DFT results

Q: What does scalar-relativistic ωB97M-V give for a pair of neutral Sr and Pb atoms in vacuum (lowest state found, impact parameter b = 0, vs. Ecm) (remark: not checked against measurements; lacks spin-orbit coupling, which matters here)?
A: The r_min at 1 eV is 2.470 Å, the r_min at 3 eV is 2.258 Å, the r_min at 10 eV is 1.910 Å, the r_min at 30 eV is 1.596 Å and the r_min at 100 eV is 1.262 Å.

Q: What does scalar-relativistic MP2 give for an isolated pair of neutral Mg and Rh atoms (lowest electronic state found, head-on collision, by centre-of-mass energy) (remark: not checked against measurements)?
A: The r_min at 1000 eV is 0.507 Å and the r_min at 3000 eV is 0.3375 Å.

Task: estimate the scalar-relativistic r2SCAN result for a pair of neutral I and Cs atoms in vacuum (lowest state found, impact parameter b = 0, vs. Ecm) (remark: not checked against measurements).
Answer: r_min at 1 eV 2.366 Å, r_min at 3 eV 2.261 Å, r_min at 10 eV 2.035 Å, r_min at 30 eV 1.727 Å, r_min at 100 eV 1.354 Å and r_min at 300 eV 1.039 Å

Q: What does scalar-relativistic PBE0 give for a pair of neutral Ne and Pt atoms in vacuum (lowest state found, impact parameter b = 0, vs. Ecm) (remark: not checked against measurements)?
A: The r_min at 300 eV is 0.740 Å, the r_min at 1000 eV is 0.524 Å and the r_min at 3000 eV is 0.3585 Å.

Q: What does scalar-relativistic LDA give for a pair of neutral Sb and Bi atoms in vacuum (lowest state found, impact parameter b = 0, vs. Ecm) (remark: not checked against measurements)?
A: The r_min at 300 eV is 1.046 Å, the r_min at 1000 eV is 0.785 Å and the r_min at 3000 eV is 0.576 Å.

Task: estimate the scalar-relativistic MP2 result for a pair of neutral Fe and Re atoms in vacuum (lowest state found, impact parameter b = 0, vs. Ecm) (remark: not checked against measurements; lacks spin-orbit coupling, which matters here).
Answer: r_min at 100 eV 1.048 Å

Task: estimate the scalar-relativistic LDA result for a pair of neutral Br and Ba atoms in vacuum (lowest state found, impact parameter b = 0, vs. Ecm) (remark: not checked against measurements).
Answer: r_min at 1000 eV 0.689 Å and r_min at 3000 eV 0.4843 Å

Task: estimate the scalar-relativistic CCSD(T) result for an isolated pair of neutral Ne and P atoms (lowest electronic state found, head-on collision, by centre-of-mass energy) (remark: not checked against measurements).
Answer: r_min at 1000 eV 0.3496 Å and r_min at 3000 eV 0.2146 Å

Q: What does scalar-relativistic LDA give for an isolated pair of neutral K and Ge atoms (lowest electronic state found, head-on collision, by centre-of-mass energy) (remark: not checked against measurements)?
A: The r_min at 1 eV is 2.071 Å, the r_min at 3 eV is 1.871 Å, the r_min at 10 eV is 1.574 Å, the r_min at 30 eV is 1.299 Å, the r_min at 100 eV is 1.005 Å and the r_min at 300 eV is 0.742 Å.

Task: estimate the scalar-relativistic ωB97M-V result for a pair of neutral Fe and Sb atoms in vacuum (lowest state found, impact parameter b = 0, vs. Ecm) (remark: not checked against measurements).
Answer: r_min at 1000 eV 0.616 Å and r_min at 3000 eV 0.442 Å

Q: What does scalar-relativistic LDA give for a pair of neutral Sc and Tl atoms in vacuum (lowest state found, impact parameter b = 0, vs. Ecm) (remark: not checked against measurements; lacks spin-orbit coupling, which matters here)?
A: The r_min at 1 eV is 2.083 Å, the r_min at 3 eV is 1.947 Å, the r_min at 10 eV is 1.711 Å, the r_min at 30 eV is 1.446 Å and the r_min at 100 eV is 1.140 Å.

Task: estimate the scalar-relativistic PBE0 result for a pair of neutral Al and Pb atoms in vacuum (lowest state found, impact parameter b = 0, vs. Ecm) (remark: not checked against measurements; lacks spin-orbit coupling, which matters here).
Answer: r_min at 1 eV 1.998 Å, r_min at 3 eV 1.864 Å, r_min at 10 eV 1.627 Å, r_min at 30 eV 1.360 Å and r_min at 100 eV 1.068 Å